First-principles data

compound & symmetry & case & functional & remark & result \\
\hline
orthorhombic Rb₂NiSb₂ (rubidium nickel antimonide) & Cmcm, orthorhombic & (100) face, t_film = 14.7 Å & HISS+SOC & doubtful: it includes the strain energy of another functional's geometry & surface energy σ 0.22 J/m2 \\
orthorhombic intermetallic V₅Tl & Cmmm, orthorhombic & - & HISS+SOC & - & theoretical band gap 0.00 eV \\
SnSi7 & P21/m & - & r²SCAN+SOC & - & near-Fermi-level density of states (DOS, window half-width ≈ 0.4 eV) 0.115 states/eV per atom \\
K3Ag3As2 & R-3m & - & SevenNet-0+D3(BJ) (machine-learned potential) & - & bulk modulus B_0 24 GPa \\
rhombohedral CoSnF₆ (cobalt tin fluoride) & R3̄, rhombohedral & (101̄0) face, t_film = 6.0 Å & WC & - & largest on-site spin moment 2.727 μB \\
triclinic Ti₂WMoC₃ (titanium tungsten molybdenum carbide) & P1, triclinic & substitutional Nb impurity at the Mo site (NbMo), 1/4 substitution & GGA-PBEsol & - & substitution energy E_sub -0.54 eV \\
tetragonal intermetallic La₃Zn₂Al & P4/mmm, tetragonal & - & GGA-PBEsol & - & near-Fermi-level density of states (DOS, window half-width ≈ 0.2 eV) 0.996 states/eV per atom; Voigt–Reuss–Hill shear modulus 26.12 GPa; Young's modulus (Voigt–Reuss–Hill average) 67.15 GPa; C11 70.95 GPa; C12 40.06 GPa; C13 44.23 GPa \\
trigonal Zn₅MgSe₄Te₂ & P31m, trigonal & (101̄0) face, t_film = 18.5 Å & TM & doubtful: it includes the strain energy of another functional's geometry & surface energy σ 0.34 J/m2 \\